DFT results

RPBE predicts that a single Co adatom on Cu(111) under 3% of biaxial tension (remark: the same calculation in r2SCAN+rVV10 missed its lab check on metal adatoms) has an E_ad, free-atom reference (negative for exothermic adsorption) of -2.347 eV.
r²SCAN+rVV10 predicts that Rh/Ru(10-10) (single adatom) (remark: this method missed its lab check on metal adatoms; the slab's magnetism may be an artefact) has an E_ad, free-atom reference (negative for exothermic adsorption) of -5.591 eV.
RPBE gives a single Sb adatom on bare TiN(100) (remark: not checked against measurements; the program warned about an electronic state) an E_ad, free-atom reference (negative for exothermic adsorption) of -1.850 eV.
RPBE predicts that an isolated Mo adatom on W(110) whose top layer contains Zn at a fraction of 1/4 (remark: the same calculation in r2SCAN+rVV10 missed its lab check on metal adatoms; the added element's arrangement is assumed) has an E_ad, free-atom reference (negative for exothermic adsorption) of -4.992 eV.
GGA-PBEsol predicts that a single Co adatom on Ag(111) (remark: the same calculation in r2SCAN+rVV10 missed its lab check on metal adatoms) has an E_ad, free-atom reference (negative for exothermic adsorption) of -2.785 eV.
GGA-PBEsol predicts that a Rh self-adatom on Rh(111) with 25 at.% Bi in the outermost layer (remark: the same calculation in r2SCAN+rVV10 missed its lab check on metal adatoms; the added element's arrangement is assumed) has an E_ad, free-atom reference (negative for exothermic adsorption) of -4.738 eV.
r²SCAN+rVV10 gives an adsorbed Ru monomer on a pseudomorphic Rh double layer on Ir(111) (remark: this method missed its lab check on metal adatoms; the program warned about an electronic state; functionals disagree on its spin; the slab's magnetism may be an artefact; the added element's arrangement is assumed) an E_ad, free-atom reference (negative for exothermic adsorption) of -4.831 eV.
rev-vdW-DF2 gives a single Si adatom on bare CoSi2(111), ending in a Si-Co-Si trilayer (remark: not checked against measurements) an E_ad, free-atom reference (negative for exothermic adsorption) of -4.806 eV.
GGA-PBEsol gives a single Mo adatom on Mo(110) with Ta in a quarter of its top layer (remark: the same calculation in r2SCAN+rVV10 missed its lab check on metal adatoms; the added element's arrangement is assumed) an E_ad, free-atom reference (negative for exothermic adsorption) of -5.908 eV.
r²SCAN+rVV10 gives a single Mo adatom on Co(0001) with Mo in a quarter of its top layer (remark: this method missed its lab check on metal adatoms; the added element's arrangement is assumed) an E_ad, free-atom reference (negative for exothermic adsorption) of -4.002 eV.
rev-vdW-DF2 gives a single Sb adatom on 1L-MoS2 (remark: not checked against measurements) an E_ad, free-atom reference (negative for exothermic adsorption) of -0.496 eV.
GGA-PBEsol predicts that a single Al adatom on uncoated GaN(10-10) (remark: the same calculation in r2SCAN+rVV10 missed its lab check on metal adatoms) has an E_ad, free-atom reference (negative for exothermic adsorption) of -2.955 eV.
r²SCAN+rVV10 gives a single W adatom on a monolayer of W adopting the in-plane lattice of Ta(110) (remark: this method missed its lab check on metal adatoms; the added element's arrangement is assumed) an E_ad, free-atom reference (negative for exothermic adsorption) of -6.920 eV.
rev-vdW-DF2 predicts that a lone In adatom on H/Si(111) with every first-layer Si atom bearing one H (remark: the same calculation in r2SCAN+rVV10 missed its lab check on metal adatoms; a lower site between the capping atoms may have been missed) has an E_ad, free-atom reference (negative for exothermic adsorption) of -0.787 eV.
r²SCAN+rVV10 gives Al/Al(111), single adatom (remark: this method missed its lab check on metal adatoms) an E_ad, free-atom reference (negative for exothermic adsorption) of -2.866 eV.